| Crystal | Symmetry | System | Functional | Distance from the Ru atom to its nearest neighbour, Sb (charge -2) [Å] | Displacement of the Ru atom from the lattice site (charge -2) [Å] |
|---|---|---|---|---|---|
| AlSb | F-43m | Ru on Al's site | DD-RSH-CAM | 2.62 | 0.03 |